{"formula": "amorphous form of InGaZnO4", "case": "Ga atom (bonded to 4 O at 1.80 to 1.89 Å), defect-free quenched configuration #6", "xc": "r2SCAN", "remark": "such values missed their lab check; a learned potential made the glass", "quadrupole coupling C_Q of ⁷¹Ga [MHz]": -18.4, "field-gradient asymmetry η": 0.54}